At the r²SCAN level, SrLu2S2H4 (space group I4/mmm) (remark: without LO-TO splitting) shows a highest optical phonon frequency at Γ of 1136 cm-1.
According to r²SCAN, Ca6ZrSe8 (space group Fm-3m) (at 4 GPa) (remark: without LO-TO splitting) has a highest optical phonon frequency at Γ of 284 cm-1.
According to MACE-MPA-0 (machine-learned potential), CaRuO4 (space group I41/a) (+1% biaxial strain in the (001) plane, other dimensions held) (remark: without LO-TO splitting) has a highest optical phonon frequency at Γ of 760 cm-1.
At the r²SCAN level, tetragonal Ag5BrI4 (space group I4/mmm) (on the lattice of Na5BrI4) (remark: without LO-TO splitting) shows a highest optical phonon frequency at Γ of 121 cm-1.
At the r²SCAN level, tetragonal Y3Ru2Ni (space group P4/mmm) (-1% biaxial strain in the (110) plane) (remark: without LO-TO splitting) shows a highest optical phonon frequency at Γ of 226 cm-1.
At the GGA-PBEsol level, monoclinic GeCu2O4 (space group C2/c) (+2.4% uniaxial strain along [100], other dimensions held) (remark: without LO-TO splitting) shows a highest optical phonon frequency at Γ of 704 cm-1.
At the r2SCAN+D3(BJ) level, trigonal Hf3PtSe8 (space group P-3m1) (remark: without LO-TO splitting) shows a highest optical phonon frequency at Γ of 235 cm-1.
At the r²SCAN level, ZrNbGe2Sb2 (space group P4mm) (remark: without LO-TO splitting) shows a highest optical phonon frequency at Γ of 242 cm-1.
According to r2SCAN+D3(BJ), CaMg7O8 (space group P3m1) (remark: without LO-TO splitting) has a highest optical phonon frequency at Γ of 604 cm-1.
At the r²SCAN level, trigonal Sn2SiC (space group P3m1) (remark: without LO-TO splitting) shows a highest optical phonon frequency at Γ of 804 cm-1.
At the GGA-PBEsol level, L10 NiPd (remark: without LO-TO splitting) shows a highest optical phonon frequency at Γ of 257 cm-1.
At the r²SCAN level, orthorhombic Cs3H2F (space group Immm) (-0.75% biaxial strain in the (001) plane) (remark: without LO-TO splitting) shows a highest optical phonon frequency at Γ of 614 cm-1.